First-principles data

formula	space group	theory	energy of formation [eV/atom]
MgSr₂Al₇	P4̄m2	DFT-PBEsol	-0.21